Calculated properties

Within transition-state theory on HSE06-D3(BJ)//r²SCAN+rVV10, the reaction O-H* + (O)2Zr(C5H5)(NMe2)* → (O)3Zr(C5H5)* + HNMe2 (later ligand exchange; following O-H* + ZrCp(NMe2)3 → O-Zr(C5H5)(NMe2)2* + HNMe2 and then O-H* + O-Zr(C5H5)(NMe2)2* → (O)2Zr(C5H5)(NMe2)* + HNMe2; the grafted Zr is bonded to three O of the surface) on monoclinic ZrO2(-111) ALD starting surface with 4.5 bridging hydroxyls (OH) per nm² (surface cell area 1.33 nm²) (remark: r2SCAN+rVV10 missed its lab check on barriers; the products lie above the transition state) is found to have a log k (base 10, s⁻¹), 100 °C of -0.9, a log k (base 10, s⁻¹), 200 °C of 2.0, a log k (base 10, s⁻¹), 300 °C of 3.9 and a log k (base 10, s⁻¹), 400 °C of 5.2.
Within transition-state theory on rev-vdW-DF2//r²SCAN+rVV10, the reaction O-H* + Hf(NMe2)4 → O-Hf(NMe2)3* + HNMe2 (first ligand exchange) on amorphous HfO2 with 6.7 OH per nm² (1.19 nm² cell) (remark: r2SCAN+rVV10 missed its lab check on barriers; a barrierless path may exist; a lower path may exist; one patch of a glass that a learned potential made) is found to have a log k (base 10, s⁻¹) referenced to the adsorbed state, T = 100 °C of 8.5, a log k (base 10, s⁻¹) referenced to the adsorbed state, T = 200 °C of 9.3, a log k (base 10, s⁻¹) referenced to the adsorbed state, T = 300 °C of 9.8 and a log k (base 10, s⁻¹) referenced to the adsorbed state, T = 400 °C of 10.2.
The etch step (*CH2)2(*O)SiF + HF(g) + H2O(g) → (*CH2)(*O)SiF2 + *CH3 + H2O(g) (HF breaking the Si-C back bond, with H2O as the proton's relay; CH2 in place of two of the site's O neighbours) on hydroxylated (101) surface of α-cristobalite SiO2 with 4.9 single silanol groups nm⁻² (surface unit cell of 1.63 nm²) was studied in transition-state theory on ωB97M-V//r²SCAN+rVV10 with a CCSD(T) cluster correction (remark: r2SCAN+rVV10 missed its lab check on barriers), where its common logarithm of the elementary-step rate constant in s⁻¹ at 25 °C, referenced to the adsorbed state equals -27.2, its common logarithm of the elementary-step rate constant in s⁻¹ at 250 °C, referenced to the adsorbed state equals -10.4 and its common logarithm of the elementary-step rate constant in s⁻¹ at 600 °C, referenced to the adsorbed state equals -1.5.
The reaction TiCl3* → TiCl2* + Cl* (further dissociation; following TiCl4 → TiCl3* + Cl*; the grafted Ti is bonded to three Ir of the surface) on bare Ir(111) (1.02 nm² cell) was studied in transition-state theory on RPBE//r²SCAN+rVV10 (remark: not checked against measurements), where its log k (base 10, s⁻¹), 100 °C equals 6.4, its log k (base 10, s⁻¹), 200 °C equals 7.7, its log k (base 10, s⁻¹), 300 °C equals 8.5 and its log k (base 10, s⁻¹), 400 °C equals 9.1.